Computed values

* Mg2Si(111) [Fm-3m]/SrCl2(111) [Fm-3m] interface: r2SCAN+rVV10 ideal work of separation (W_sep) 0.28 J m-2, closest atomic contact across the interface 2.73 Å, interfacial dipole shift 0.53 eV
* TaC(100) [Fm-3m]/Mg3Nb6O11(01-12) [P-3m1] interface: r2SCAN+rVV10 (remark: this method failed a lab check: work of separation) ideal work of separation (W_sep) 2.11 J m-2
* SrWO4(001) [I41/a]/InPO4(011) [Cmcm] interface: r2SCAN+rVV10 ideal work of separation (W_sep) 1.18 J m-2, closest atomic contact across the interface 2.08 Å, interfacial dipole shift -1.01 eV
* P63/mmc La(0001) on I4/mmm TiGa3(101): r2SCAN+rVV10 ideal work of separation (W_sep) 2.75 J m-2, closest atomic contact across the interface 2.94 Å, Φ(film) − Φ(substrate) -1.11 eV